formula, case, theory, remark, "F dissociation energy to an interstitial site 8.4 Å into Si0.5Ge0.5, E_F at E_V of Si0.5Ge0.5 (positive if bound) [eV]", "binding energy (positive if bound) relative to interstitial F 8.4 Å into the Si0.5Ge0.5, Fermi level at mid-gap of Si0.5Ge0.5 [eV]", "dissociation energy to interstitial F 8.4 Å inside the Si0.5Ge0.5, Fermi level at the bottom of the Si0.5Ge0.5 conduction band [eV]"
SiO2 on Si0.5Ge0.5(001) with the in-plane lattice parameter of the Si0.5Ge0.5 fixed to that of Si, "Si dangling bond (backed by two Si and one Ge, a centre of the Pb family) with added F near the interface, at a depth of 0.9 Å in the Si0.5Ge0.5 from interface 1", DFT-HSE06, "one site in one model; the site was built around H, so may be tight; a lower structure may be missing; not checked against measurements", 2.76, 3.04, 2.31